First-principles data

When Zn3Cu2La [P6/mmm] is calculated with SevenNet-l3i5 (machine-learned potential), the V/N is 17.3 Å3/atom. When B2AsSb [R3m] is calculated with HSE06, the calculated band gap Eg is 1.28 eV. When MoZrSe3Te [P3m1] (-1% biaxial strain in the (0001) plane) is calculated with rVV10 (remark: without LO-TO splitting), the highest phonon wavenumber at q = 0 (without LO–TO splitting) is 310 cm-1. We ran HSE06 on Al3NiPt4 [I4/mmm] and found that its V/N is 13.8 Å3/atom. When PbCuSr [I41md] (on the lattice of SrCuGe) is calculated with r2SCAN, the DOS within ~0.2 eV of EF is 0.401 states/eV per atom. We ran LDA on BAl2N3 [Cmc21] and found that its V/N is 8.6 Å3/atom. When Mg2Ba2SeS3 [Pmm2] is calculated with rev-vdW-DF2, the V/N is 26.2 Å3/atom. When CuAcSO6 [P312] is calculated with HSE06, the V/N is 12.0 Å3/atom. We ran r2SCAN on Al2CO [R-3m] (+1.5% biaxial strain in the (10-10) plane) (remark: without LO-TO splitting) and found that its highest phonon wavenumber at q = 0 (without LO–TO splitting) is 763 cm-1. We ran HSE06 on stannite SnCoAg2S4 (remark: not the ground state) and found that its ΔHf is -0.48 eV per atom. We ran PBEsol on NiY2Ge [Amm2] and found that its polycrystalline transverse sound velocity is 2.548 km s⁻¹ and its Debye temperature (elastic) is 307.2 K. When NaGaP2Se3S3 [P1] is calculated with rev-vdW-DF2, the orientationally averaged effective hole mass (harmonic average) is 1.165 m_e. We ran r2SCAN on CdScLaMg [F-43m] (-1% uniaxial strain along [100]) and found that its crystallographic density Dx is 4.998 g/cm^3, its average nearest-neighbour interatomic distance is 3.248 angstrom, its minimum first-shell distance around Cd is 3.245 angstrom, its distance from cadmium to the furthest atom in its first coordination sphere is 3.272 angstrom and its average strain perpendicular to the loading direction is 0.309 %. We ran PET-OMAD-S (machine-learned potential) on MoLi3O3F3 [R3] (at 4.5 GPa) and found that its V/N is 9.6 Å3/atom. We ran PET-OMat-S (machine-learned potential) on GeSi8C [R3m] and found that its Voigt–Reuss–Hill shear modulus is 56.79 GPa, its E_Hill is 140.8 GPa, its C11 is 158.6 GPa, its C12 is 51.53 GPa, its C13 is 46.42 GPa and its C33 is 209.2 GPa. We ran MS0 on AgAuCaLa [F-43m] and found that its V/N is 25.4 Å3/atom.